Calculated properties

Compound & Symmetry & System & Method & Remark & Result \\
\hline
complexation reaction [RuO(OH)4] + C2H4O2 ⇌ [RuO2(C2H3O2)(OH)(H2O)] + H2O in aqueous medium & - & ligand, in any protonation state: acetate & ωB97M-V/SMD//B3LYP-D4 with 12 explicit outer waters & not checked against measurements, and ωB97M-V/SMD's mean absolute error on binding constants is 2.5 log units; a structure keeps a stray imaginary mode & log10 of the equilibrium constant at 25 °C 3.8; standard Gibbs energy of reaction at 25 °C -21.6 kJ/mol \\
MgO & Fm-3m & Ni on Mg's site, net spin 1 μB at charge +1 and 2 μB at charge 0 & HISS & this method missed its lab check & transition level above valence band (+1/0) 1.28 eV; transition level below conduction band (+1/0) 6.53 eV \\
amorphous SiO2 with a surface OH density of 4.1 nm⁻² & - & reaction O-H* + O-Y(OH)2* → (O)2Y(OH)* + H2O (condensation; following O-H* + YCp3 → O-Y(C5H5)2* + CpH and then O-Y(C5H5)2* + H2O → O-Y(C5H5)(OH)* + CpH and then O-Y(C5H5)(OH)* + H2O → O-Y(OH)2* + CpH; the grafted Y is bonded to two O and one OH of the surface), computational cell spanning 1.45 nm^2 & rev-vdW-DF2//r2SCAN+rVV10 & not checked against measurements; a surface group had already gained or lost an atom, unlike in the equation; may be largely strain; one patch of a glass that a learned potential made; the starting fragment isn't quite the equation's & activation barrier (largest rise from a minimum to a saddle) 0.17 eV; reverse barrier (from the adsorbed products) 0.23 eV; overall barrier (largest rise from any state to a later one, desorption included) 0.89 eV \\
originally bare monoclinic HfO2(-111) to which HBr has been added at 0.8 per nm² & - & recoil ejection of H from the surface, momentum imparted along the outward normal to H lying 0.39 Å below the uppermost atom and held to the surface by 1 H-O bond, 1.31 nm² surface cell at 0 K & DFT (r2SCAN) & - & length of its H-O bond to the surface (before the kick) 0.97 Å; Bader charge of the kicked H (before the kick) 0.65 e; mean Bader charge of the O bonded to it (before the kick) -1.32 e \\
m-zirconia & - & C–Mg complex (C_O–Mg_Zr), charge +1, spin 1/2, on the O site with 3 Zr at a mean 2.09 Å, about C1 symmetry, nucleus: Zr with 6 O at 2.02 to 2.33 Å and 1 C at 2.36 Å, 2.36 Å from the atom with the most spin & r2SCAN on HSE06 geometries & this charge is never the stable one & quadrupole coupling eQVzz/h of ⁹¹Zr 35.8 MHz; net spin on the atom (in its Voronoi cell) 0.093 electrons \\
cubic Y2O3 & Ia-3 & Zr on Y's site next to interstitial O, charge 0, spin 1/2, on the Y site with 6 O at a mean 2.28 Å, about C1 symmetry, nucleus: Zr with 7 O at 2.12 to 2.25 Å, part of the defect, 2.12 Å from the atom with the most spin & hybrid DFT (HSE06) & this charge is never the stable one; the isotropic part lacks core polarization & axial ⁹¹Zr hyperfine coupling b (A∥ = a + 2b) 0.68 MHz \\
α-alumina & - & Ta interstitial (Ta_i), net spin moment: 1 μB for charge +4, 0 μB for charge +3 & DD-r2SCAN & the same atoms are lower as another defect; a lower electronic state was found; an unsure charge correction; such values missed their lab check & vertical emission energy if radiative (electron capture at charge +4) 2.76 eV; vertical photoionization energy (electron release from charge +3) 6.88 eV; vertical emission energy if radiative (hole capture at charge +3) 3.27 eV; vertical photoionization energy (hole release from charge +4) 7.39 eV \\
reaction Co(acac)3* → Co(acac)2* + acac* on Co/Si-terminated CoSi2(110) & - & acac: acetylacetonate & harmonic transition-state theory on RPBE//rev-vdW-DF2 & DFT didn't follow the whole path; the reactant is unbound in this method, so this means little & log10 of the forward rate constant in s⁻¹ (200 °C) 9.8; log10 of the forward rate constant in s⁻¹ (300 °C) 10.6; log10 of the forward rate constant in s⁻¹ (400 °C) 11.2 \\